Computed values

Br⁻ production by DEA to gas-phase SeBr2 with SeBr as the neutral fragment
functional: PBE0-D3(BJ)//ωB97X-D3(BJ)
remark: not checked against measurements
thermochemical threshold energy at 0 K: -1.21 eV